At the r²SCAN level, AcB₆ (P6/mmm) shows a density of 5.19 g/cm³, an energy above competing phases of 508 meV/atom, a cohesive energy of 5.91 eV/atom and a states at Fermi level of 0.26 per eV per atom.
According to r²SCAN, AuReO₄ (Cmcm) has a density of 7.34 g/cm³, an energy above competing phases of 51 meV/atom and a cohesive energy of 4.92 eV/atom.
According to r²SCAN, W₄ReP₅ (P-6m2) has a density of 12.44 g/cm³, a cohesive energy of 5.99 eV/atom and a states at Fermi level of 0.357 per eV per atom.
According to PBEsol, HfTaB₃ (Cmcm) has a density of 11.26 g/cm³ and a states at Fermi level of 0.35 per eV per atom.
According to r2SCAN+D3, KNH₂ (P2₁/m) has a density of 1.81 g/cm³ and an energy above competing phases of -108 meV/atom. Experimentally, it has a density of 1.64 g/cm³ (298 K).
According to HSE06+D3, InGaTe₂ (I4/mcm) has a density of 6.61 g/cm³ and an energy above competing phases of 37 meV/atom.
At the r²SCAN level, Zr₃F₁₁ (C2) shows a density of 4.37 g/cm³ and a cohesive energy of 5.81 eV/atom.
At the r²SCAN level, HfN (P63/mmc) shows a density of 13.75 g/cm³, an energy above competing phases of -61 meV/atom, a cohesive energy of 7.49 eV/atom and a states at Fermi level of 0.10 per eV per atom. As measured, HfN (Fm-3m) has a density of 13.7 g/cm³ and a cohesive energy of 371 kcal/mol, or 8.04 eV per atom.
According to r2SCAN+rVV10, KPbCl3 (R-3) has a density of 3.55 g/cm³, an energy above competing phases of 51 meV/atom and a cohesive energy of 3.35 eV/atom.
At the r2SCAN+rVV10 level, ZnAlSbTe (Cc) shows a density of 4.94 g/cm³, an energy above competing phases of 38 meV/atom and a cohesive energy of 3.03 eV/atom.
According to r²SCAN, Ba₂YbNbO₆ (Fm-3m) has a density of 7.13 g/cm³, an energy above competing phases of -76 meV/atom and a cohesive energy of 6.26 eV/atom.
At the r2SCAN+rVV10 level, ThCr2Si2-type SrPd₂Sb₂ (I4/mmm) shows a density of 7.71 g/cm³, an energy above competing phases of 15 meV/atom, a cohesive energy of 4.10 eV/atom and a states at Fermi level of 0.35 per eV per atom.